Calculated properties

the gas-phase silylation TaI5 + Si2Cl6 → Ta(SiCl3)I4 + SiCl3I; transition-state theory with Eckart tunneling on ωB97M-V//ωB97X-D3(BJ) (remark: not checked against measurements); log10 k_HPL at 100 °C (k in cm³/molecule/s) -41.8; log10 k_HPL at 200 °C (k in cm³/molecule/s) -36.4; log10 k_HPL at 300 °C (k in cm³/molecule/s) -32.9; log10 k_HPL at 400 °C (k in cm³/molecule/s) -30.4
α-cristobalite SiO2 (101) with 4.9 Q3 silanols/nm², after 2.5 HF/nm² was added, one impact of a neutral 50 eV Ar atom, at normal incidence onto a 0 K slab, aimed 0.1 Å from the highest Si, flight line 0.65 Å from F (0.4 Å above the top) and 0.10 Å from Si (1.1 Å below the top), depth below the top host atom, heights above it negative; r²SCAN molecular dynamics (remark: the total energy wasn't well conserved; one trajectory, not a mean); instantaneous projectile kinetic energy (t = 26.1 fs) 13.98 eV; instantaneous projectile kinetic energy (t = 35.7 fs) 4.87 eV; instantaneous projectile kinetic energy (t = 63.4 fs) 4.89 eV; instantaneous projectile kinetic energy (t = 105.4 fs) 3.77 eV; instantaneous projectile kinetic energy (t = 153.4 fs) 2.97 eV; instantaneous projectile kinetic energy (t = 186.4 fs) 3.02 eV
Si2Zr in Cmcm, #63, In impurity, Δμ_i ≤ 0 and vacancy E_f ≥ 0 as the only bounds on the rich limits, no limits from other compounds; optB86b-vdW on r²SCAN geometries (remark: the same calculation in r2SCAN missed its lab check); equilibrium E_a for Si-vacancy-assisted diffusion from the ground-state site, Zr-rich 1.03 eV; activation energy for Si-vacancy-mediated diffusion at equilibrium under Si-rich conditions, referenced to the most stable site 2.04 eV
a-In–Ga–Zn–O with cation ratio In:Ga:Zn = 2:3:1, O atom (neighbours Ga at 1.89 Å (which has 4 O), Zn at 2.02 Å (4 O), Zn at 2.04 Å (4 O), In at 2.13 Å (5 O); 2.64 Å from the defect) at an O vacancy (charge +2; the missing O was bonded to 2 In and 2 Ga; nearest metals Ga at 2.2 Å, In at 2.4 Å, In at 2.5 Å, Ga at 3.0 Å and Ga at 3.3 Å); HSE06 ΔSCF on r²SCAN geometries (remark: not checked against measurements; a learned potential made the glass; without the cell's charged background, about 0.2 eV higher per unit of positive charge); O 1s core-level binding energy shift relative to the O average in the defect-free film 1.13 eV
monoclinic Ga2O3, Zr replacing Ga paired with an O self-interstitial (Zr_Ga–O_i), charge 0, spin 1/2, on the Ga site with 6 O at a mean 2.00 Å, about C1 symmetry, nucleus: Ga with 5 O at 1.86 to 2.00 Å, 2.0 Å from the atom with the most spin; PBEsol on HSE06 geometries (remark: this charge is never the stable one); ⁶⁹Ga quadrupole coupling constant 20.9 MHz; spin-up minus spin-down electron count in the atom's Voronoi cell -0.006 electrons
glassy ZrSiO4, reaction Si-O + NH3 → Si-NH2 + H-O of one molecule with one Si-O bond, attack at Si with 4 O nearest neighbors, breaking a typical 1.64 Å bond to O, which has 1 Si and 2 Zr neighbors and bond angles of 113° and 132° with that bond; PBE0-D3(BJ) on r²SCAN+rVV10 geometries (remark: the same calculation in r2SCAN+rVV10 missed its lab check on reaction energies; a learned potential made the glass; other bonds change too; the search is unsure in glasses with a metal); net reaction energy E_rxn (reference: molecule in vacuum and empty glass matrix, negative values favorable) 1.01 eV
solid Ru(C9H15N2Si)2(cod) (C9H15N2Si has SMILES Cc1cc[n-]c(=N[Si](C)(C)C)c1), molecular solid, C2/c, 4 f.u. per primitive cell; rev-vdW-DF2; dens. 1.394 g/cm3; unit cell dimension along the unique axis 15.945 angstrom
Si–O bond cleavage in Si(OH)2F-OSi(OH)3 (a cluster model of SiO2) by H3PO4 in aqueous solution, 4 additional explicit H₂O, etchant at 1 mol L⁻¹, associative reaction path; LC-ωPBE-D3(BJ)/SMD//B3LYP-D4 (remark: this method missed its lab check); relative free energy of the product complex (PC) at 25 °C, with the sum of the isolated reactants set to zero 35.0 kJ/mol
zinc-blende AlP, La replacing Al (La_Al), neutral defects at 1e20 cm⁻³; HSE06 (partly with r²SCAN force constants) + T-matrix and Boltzmann transport (remark: the same calculation in r2SCAN missed its lab check; from a small supercell, whose images affect the defect strongly); ⟨τ_ph-def⁻¹⟩ at 1 THz 11 ns⁻¹; ⟨τ_ph-def⁻¹⟩ at 1.5 THz 250 ns⁻¹; ⟨τ_ph-def⁻¹⟩ at 2 THz 39 ns⁻¹; ⟨τ_ph-def⁻¹⟩ at 3 THz 75 ns⁻¹; ⟨τ_ph-def⁻¹⟩ at 4 THz 96 ns⁻¹; ⟨τ_ph-def⁻¹⟩ at 6 THz 86 ns⁻¹
bilayer of boron phosphide on MoSSe (Se-Mo-S from the bottom) sliding from AbA Ba to AbA Cb stacking, stacking sequence read from the bottom up, capital letters denote anions, lattice-matched by strain; optB86b-vdW (remark: not checked against measurements; sensitive to the choice of valence shells); interlayer binding energy (in AbA Cb stacking) 25.45 meV/Å²; sliding barrier (out of AbA Cb stacking) 28.91 meV per unit cell; sliding barrier per area (out of AbA Cb stacking) 3.224 meV/Å²; sliding barrier (out of AbA Ba stacking) 0.43 meV per unit cell; peak interlayer shear stress (out of AbA Cb stacking) 598 MPa
B1 MgO, Re replacing Mg (Re_Mg), defects of charge -1, ignoring scattering from mobile carriers; HSE06 (partly with r²SCAN force constants) + T-matrix and Boltzmann transport (remark: the same calculation in r2SCAN missed its lab check on dopants that give free carriers; the defect's scattering is probably a little low); defect concentration for a 10% reduction in lattice thermal conductivity at 300 K 1.1e+19 cm⁻³; defect concentration for a 50% reduction in lattice thermal conductivity at 300 K 1.8e+20 cm⁻³
threefold-coordinated Ge with two Si and one Ge neighbours and an unpaired dangling bond, near SiO2 on relaxed Si0.5Ge0.5(001), 0.5 Å into the Si0.5Ge0.5 from interface 2, total charge 0, reaction: Ge-H → bare Ge + H in a nearby bond; RPBE + transition-state theory with a kT/h prefactor (remark: one path at one site in one model; more than one step, with one saddle converged; the same calculation in HSE06 missed its lab check); log10(k_forward [s⁻¹]), ZPE included, at 125 °C -10.8; log10(k_forward [s⁻¹]), ZPE included, at 400 °C -0.9